Calculated properties

## Zr3AuIn2 (space group P4/mmm, #123)
r²SCAN results
interband ε2 (3 eV): 15
interband ε2 (5 eV): 12